Computed values

| Compound | Symmetry | Case | Method | Result |
|---|---|---|---|---|
| CSbO₃ | #166 | - | DFT (LDA) | lowest Γ-point phonon frequency excluding acoustic modes (imaginary reported as negative) -108.0 1/cm |
| calcium palladium fluoride CaPdF₆ | #225 | +3% biaxial strain in the (111) plane, other dimensions held | LC-ωPBE | calculated minimum direct band gap 10.06 eV |